Q: What does B3LYP-D4/C-PCM give for the intermediate in the aqueous cleavage of the Si-N bond of Si(OH)3-NH2 (a cluster model of silicon nitride) by HF2⁻ with NH4⁺ (3 further explicit waters, etchant at 1 mol/L, its parts already together, associative path; at this point: adduct)?
A: The length of the Si–N bond to the leaving group is 1.968 Å, the Si–F distance to the incoming group is 1.708 Å and the angle between the newly bound group and the leaving group at the reaction center is 178 deg.